Calculated properties

Calculations on luzonite-type In₀.₂₅Ga₀.₇₅P in No. 215 with DFT-LDA yield a calculated band gap of 1.1 eV.

Calculations on BiSnSbTe₄ in No. 160 with r2SCAN+rVV10 yield a calculated band gap of 0.4 eV.

Calculations on Cu₂CeGe₂ in No. 139 with DFT (PBEsol) yield a calculated band gap of 0.0 eV. Experimentally, it has a band gap of 0 eV (a metal, no gap).

Calculations on the (112̄0) surface of ordered Ga₀.₅Al₀.₅P₀.₅As₀.₅ in No. 156 (3.9 Å film) with HSE06@PBE yield a calculated band gap of 2.7 eV.